Within LDA, Sc4Sb2SiP [P-3m1, no. 164] is found to have an electronic DOS in a window of about ±0.2 eV centered on the Fermi energy of 0.366 states/eV per atom.
Sr6Pt2Au [P-31m] (+2.4% biaxial strain in the (0001) plane) was studied in MS-PBEl (remark: doubtful: the k-mesh, or the interpolation on it, may be too coarse), where its electronic DOS in a window of about ±0.2 eV centered on the Fermi energy equals 0.560 states/eV per atom.
the Ti-W compound Ti5W2 [I4/mmm, no. 139] was studied in r2SCAN, where its electronic DOS in a window of about ±0.2 eV centered on the Fermi energy equals 1.530 states/eV per atom.
Within r2SCAN, the Ir-Rh-Ni compound Ir7RhNi2 [P3m1, no. 156] (-1.5% axial strain in the [0001] direction) (remark: doubtful: the average over energy may be far from the value at the Fermi level itself, and can even change the other way) is found to have an electronic DOS in a window of about ±0.2 eV centered on the Fermi energy of 1.274 states/eV per atom.
PbO2 [Fm-3m] (at 4.5 GPa) was studied in vdW-DF2, where its electronic DOS in a window of about ±0.2 eV centered on the Fermi energy equals 0.431 states/eV per atom and its Fermi velocity averaged over the Fermi surface equals 1.851 10⁵ m/s.
Within r2SCAN, strontium silver oxide (SrAgO2) [Cmmm, no. 65] is found to have an electronic DOS in a window of about ±0.2 eV centered on the Fermi energy of 0.181 states/eV per atom.
Within TM, titanium cobalt germanide (TiCoGe) [P-62m, no. 189] (+0.8% axial strain in the [0001] direction) is found to have an electronic DOS in a window of about ±0.2 eV centered on the Fermi energy of 0.696 states/eV per atom, a spin polarization ratio near the Fermi energy of 14.36 % and a max. atomic spin moment ms of 0.249 Bohr magnetons.
NiO2 (nickel dioxide) [I4_1/amd, no. 141] was studied in MS0, where its electronic DOS in a window of about ±0.2 eV centered on the Fermi energy equals 0.397 states/eV per atom.